Task: estimate the DFT (r2SCAN) result for Zr₃NbC₄ (zirconium niobium carbide) (#166).
Answer: ΔH_f -0.92 eV atom⁻¹

Task: estimate the DFT (r2SCAN) result for Sm2ErGa2 (P4/mbm) (remark: 4f moments left out).
Answer: total magnetic moment per atom 0.00 μ_B/atom